Simulation summary

## rhombohedral cadmium sulfide in R3m, selenium dopant on a sulfur site (Se_S) (site 3 of 3), 1 in 12
DFT (r2SCAN) results
substitutional energy: 0.17 eV

## Fe2Co3Ni3 in P-1, Ru substituting for Fe, 1 in 8
optPBE-vdW results
remark: doubtful: it includes the strain energy of another functional's geometry
substitutional energy: 0.47 eV

## trigonal LiGeBiTe3 in P3m1, lead dopant on a bismuth site (Pb_Bi), 1 in 4
MACE-MPA-0 (machine-learned potential) results
substitutional energy: -0.14 eV

## MgVO3 in Cmcm, Fe substituting for V, 1 in 8
DFT (LDA) results
remark: doubtful: it includes the strain energy of another functional's geometry
substitutional energy: 3.81 eV

## triclinic Ba2CaAl2P4 in P-1, scandium dopant on a calcium site (Sc_Ca), 1 in 4
r2SCAN+SOC results
substitutional energy: 0.22 eV

## Ca2WO5 in C2, Cd substituting for Ca, 1 in 8
r2SCAN+D3(BJ)-ATM results
remark: doubtful: it includes the strain energy of another functional's geometry
substitutional energy: 4.61 eV

## TaNi2Al5 in I4/mmm, W substituting for Ta, 1 in 5
r2SCAN+rVV10+SOC results
substitutional energy: 1.25 eV

## triclinic In4NP2As in P1, lead dopant on an indium site (Pb_In) (site 3 of 4), 1 in 16
SevenNet-l3i5 (machine-learned potential) results
substitutional energy: 0.25 eV

## tetragonal Cr2AgS4 in I41/amd, mercury dopant on a silver site (Hg_Ag), 1 in 4
SevenNet-l3i5 (machine-learned potential) results
substitutional energy: -0.14 eV

## Cu2HgSiS4 in Pmn21, Zr substituting for Hg, 1 in 4
hybrid DFT (HSE06) results
substitutional energy: -1.27 eV

## cubic BaCaZnIn in F-43m, hafnium dopant on a calcium site (Hf_Ca), 1 in 8
r2SCAN+D3(BJ) results
remark: doubtful
substitutional energy: 1.45 eV

## monoclinic NaMgLaWO6 in C2/m, strontium dopant on a sodium site (Sr_Na), 1 in 4
MS-PBEl results
remark: doubtful: it includes the strain energy of another functional's geometry
substitutional energy: -0.98 eV

## cubic GdAuCu4 in F-43m, zinc dopant on a copper site (Zn_Cu), 1 in 16
DFT (PBEsol) results
substitutional energy: -0.22 eV

## orthorhombic TaRuNiCu in Pmmm, scandium dopant on a tantalum site (Sc_Ta), 1 in 8
DFT (PBEsol) results
substitutional energy: -0.60 eV

## Ni6SiSb in P4/mmm, Ge substituting for Sb, 1 in 4
r2SCAN+SOC results
remark: doubtful: it includes the strain energy of another functional's geometry
substitutional energy: -0.70 eV

## monoclinic Ca5In2 in C2/c, mercury dopant on an indium site (Hg_In), 1 in 8
r2SCAN+SOC results
remark: doubtful: it includes the strain energy of another functional's geometry
substitutional energy: 0.17 eV

## V6WMo in Amm2, Mn substituting for Mo, 1 in 4
hybrid DFT (HSE06) results
substitutional energy: 1.46 eV

## monoclinic NbW2S3Te3 in Cm, nitrogen dopant on a sulfur site (N_S) (site 2 of 3), 1 in 9
rVV10 results
substitutional energy: 1.40 eV

## orthorhombic zinc metagermanate in Pnma, platinum dopant on a germanium site (Pt_Ge), 1 in 8
PET-OMAD-S+D3(BJ) (machine-learned potential) results
substitutional energy: 4.11 eV

## monoclinic TiHf2TaSe8 in C2/m, tellurium dopant on a selenium site (Te_Se) (next to 1 Hf and 2 Ta), 1 in 24
r2SCAN+D3(BJ)+SOC results
remark: doubtful: it includes the strain energy of another functional's geometry
substitutional energy: 0.84 eV

## MoSi2-type Cr2Al, tantalum dopant on a chromium site (Ta_Cr), 1 in 18
DFT (r2SCAN) results
substitutional energy: 0.49 eV

## beta-indium monoselenide in P63/mmc, tin dopant on a selenium site (Sn_Se), 1 in 16
DFT (LDA) results
remark: doubtful: it includes the strain energy of another functional's geometry
substitutional energy: 2.57 eV

## ZrSn2Se6, P substituting for Se in a sheet, 1 in 24
SevenNet-0 (machine-learned potential) results
substitutional energy: 1.09 eV

## tetragonal YScSe2 in P4/mmm, tellurium dopant on a selenium site (Te_Se) (next to 2 Sc and 4 Y), 1 in 16
DFT (PBEsol) results
substitutional energy: 1.30 eV

## monoclinic MgCo3O6 in C2/m, nickel dopant on a cobalt site (Ni_Co) (site 1 of 2), 1 in 9
DFT (PBEsol) results
substitutional energy: 0.61 eV

## tetragonal Rb2SrCaAs2 in P-4m2, silicon dopant on an arsenic site (Si_As), 1 in 8
PET-OMat-S (machine-learned potential) results
substitutional energy: 2.63 eV

## TaPd2 in Immm, In substituting for Ta, 1 in 9
r2SCAN+SOC results
remark: doubtful: it includes the strain energy of another functional's geometry
substitutional energy: 0.35 eV

## monoclinic Rb2TlInI4 in P2/m, selenium dopant on an iodine site (Se_I) (next to 2 In, 3 Rb and 1 Tl), 1 in 16
PET-OMat-S (machine-learned potential) results
substitutional energy: 1.29 eV

## rhombohedral SnSb2Te4 in R-3m, scandium dopant on an antimony site (Sc_Sb), 1 in 8
DFT (LDA) results
remark: doubtful: it includes the strain energy of another functional's geometry
substitutional energy: -2.59 eV

## rhombohedral Hf3Zr4TiN8 in R-3m, chlorine dopant on a nitrogen site (Cl_N) (next to 3 Hf and 3 Zr), 1 in 16
hybrid DFT (HSE06) results
substitutional energy: 5.17 eV

## Sn4SeTe3 in P2/c, As substituting for Se, 1 in 4
hybrid DFT (HSE06) results
remark: doubtful: it includes the strain energy of another functional's geometry
substitutional energy: 0.57 eV

## tetragonal CaPdRuGe2 in I-4m2, platinum dopant on a palladium site (Pt_Pd), 1 in 5
r2SCAN+rVV10+SOC results
substitutional energy: -0.29 eV